According to LDA, B1 CsF (+0.8% strain applied along the [001] axis) has an energy relative to the unstrained cell of 0.292 meV/atom and a uniaxial stress, positive in tension of 0.487 GPa.
According to HSE06, Ba$_{2}$Sn (I4/mmm) (remark: doubtful: it relaxed to a cell whose proportions differ from the given one's by over 8%) has a calculated band gap of 0.00 eV.